First-principles data

r2SCAN meta-GGA run on CaNi₃ZnAl (space group P2/m) finished: heat of formation = -0.3 eV atom⁻¹
r2SCAN meta-GGA run on Zn15Be16SnTe32 (space group I-4m2), (211) surface finished: specific surface energy = 0.5 J/m2